When FeSr4SbO8 [Cmmm, no. 65] is calculated with r2SCAN+U and HSE06, the position of the strongest infrared absorption band is 345 cm^-1, the integrated IR intensity (strongest peak) is 2254 km/mol, the sum of IR intensities is 10765 km/mol and the largest ω_LO among the polar modes is 757 cm^-1. When rhombohedral holmium oxyfluoride is calculated with r²SCAN, the position of the strongest infrared absorption band is 222 cm^-1, the integrated IR intensity (strongest peak) is 543 km/mol, the sum of IR intensities is 1498 km/mol and the largest ω_LO among the polar modes is 588 cm^-1. We ran r²SCAN on Sr2HoNbO6 [P21/c] and found that its position of the strongest infrared absorption band is 504 cm^-1, its integrated IR intensity (strongest peak) is 1330 km/mol, its sum of IR intensities is 12184 km/mol and its largest ω_LO among the polar modes is 707 cm^-1. We ran r²SCAN on α-aluminum hydride and found that its position of the strongest infrared absorption band is 1808 cm^-1, its integrated IR intensity (strongest peak) is 2742 km/mol, its sum of IR intensities is 8935 km/mol and its largest ω_LO among the polar modes is 1972 cm^-1. We ran r²SCAN on ZrSr2O4 [Pbam, no. 55] and found that its position of the strongest infrared absorption band is 219 cm^-1, its integrated IR intensity (strongest peak) is 1616 km/mol, its sum of IR intensities is 5895 km/mol and its largest ω_LO among the polar modes is 629 cm^-1. We ran r2SCAN and HSE06 on AgB2O4 [I-42d] and found that its position of the strongest infrared absorption band is 925 cm^-1, its integrated IR intensity (strongest peak) is 1324 km/mol, its sum of IR intensities is 7072 km/mol and its largest ω_LO among the polar modes is 1172 cm^-1. We ran r²SCAN on SbP3O9 [Cc, no. 9] and found that its position of the strongest infrared absorption band is 1031 cm^-1, its integrated IR intensity (strongest peak) is 1254 km/mol, its sum of IR intensities is 12836 km/mol and its largest ω_LO among the polar modes is 1328 cm^-1. When Cd(C2H6OS)2(SCN)2 [P-1, no. 2] is calculated with r2SCAN+rVV10 and r2SCAN, the position of the strongest infrared absorption band is 2133 cm^-1, the integrated IR intensity (strongest peak) is 2134 km/mol, the sum of IR intensities is 4226 km/mol and the largest ω_LO among the polar modes is 3153 cm^-1. We ran r2SCAN and HSE06 on Cu2Na2TeO6 [C2/m, no. 12] and found that its position of the strongest infrared absorption band is 428 cm^-1, its integrated IR intensity (strongest peak) is 1473 km/mol, its sum of IR intensities is 4846 km/mol and its largest ω_LO among the polar modes is 731 cm^-1. When NpCl4 [I41/amd] is calculated with r2SCAN+rVV10 and HSE06, the position of the strongest infrared absorption band is 220 cm^-1, the integrated IR intensity (strongest peak) is 661 km/mol, the sum of IR intensities is 1369 km/mol and the largest ω_LO among the polar modes is 301 cm^-1. When chalcopyrite copper aluminum diselenide [I-42d, no. 122] is calculated with r²SCAN, the position of the strongest infrared absorption band is 359 cm^-1, the integrated IR intensity (strongest peak) is 403 km/mol, the sum of IR intensities is 966 km/mol and the largest ω_LO among the polar modes is 388 cm^-1. We ran r2SCAN+U and HSE06 on Sr3V2O6 [P-1] and found that its position of the strongest infrared absorption band is 307 cm^-1, its integrated IR intensity (strongest peak) is 1411 km/mol, its sum of IR intensities is 8025 km/mol and its largest ω_LO among the polar modes is 623 cm^-1.